DFT results

PW91 run on tetragonal Al3CuNi2 [P4mm], +2.4% uniaxial strain parallel to [001] finished: density of states within about 0.2 eV of the Fermi level = 0.347 states/eV per atom, energy relative to the unstrained cell = 2.782 meV/atom, uniaxial stress, positive in tension = 2.833 GPa
PBE run on trigonal WMo2Zr3N6 [P3m1] finished: density of states within about 0.4 eV of the Fermi level = 0.389 states/eV per atom
PBE run on tetragonal Co5NbTa2Ti2 [P4/mmm], ε_biax = +1.5% in the (110) plane finished: density of states within about 0.2 eV of the Fermi level = 1.201 states/eV per atom, mean in-plane stress, positive in tension = 2.217 GPa
PBEsol run on orthorhombic MoW [Cmmm] finished: energy of formation = -0.01 eV/atom